Calculations on As1 Cs2 Li1 Mg1 Se1 (C2/m, No. 12) with optB86b-vdW yield a mean atomic volume of 29.7 Å^3/atom.